Computed values

Calculations on Mo on Si's site in a stack of amorphous SiO2 between Mo(110) electrodes with 1.8 more O per nm² (2.4 Å from the electrode's outer plane at interface 1, at a site bonded to 4 O, 8.9×10¹³ per cm²) with HSE06 (remark: one site in one model; includes another atom's leaving its site) yield a defect-induced gain in Bader electrons of the electrode of -0.78 and a qB(Mo), the net Bader charge of 1.30 e.